DFT results

* an O vacancy with added 2 H near the interface of Si4O5N2 on Si(001), 4.7 Å into the amorphous Si4O5N2 from interface 1: HSE (remark: one site in one model; its depth differs with its charge; not checked against measurements) binding energy (positive if bound) relative to 2 separate atoms of interstitial H 4.3 Å into the amorphous Si4O5N2 (Fermi level at mid-gap of Si) 5.04 eV, binding energy (positive if bound) relative to 2 separate atoms of interstitial H 4.3 Å into the amorphous Si4O5N2 (Fermi level at the CBM of Si) 4.27 eV